MS1 predicts that the (001) face of Pd8GaGe2 (space group Immm, #71) (17.4 Å thick) (remark: doubtful: it includes the strain energy of another functional's geometry) has a specific surface energy of 1.46 J/m². r2SCAN meta-GGA predicts that the (100) face of FePt4 (space group I4/m, #87) (9.2 Å thick) has a specific surface energy of 2.28 J/m². MACE-MPA-0 (machine-learned potential) predicts that the (100) surface of Sn3TeSe3 (space group P21/m) (8.8 Å film) has a specific surface energy of 0.11 J/m². r²SCAN+rVV10 gives the (110) face of Nb2IrPd (space group P4/mmm, #123) (7.9 Å thick) a specific surface energy of 2.75 J/m².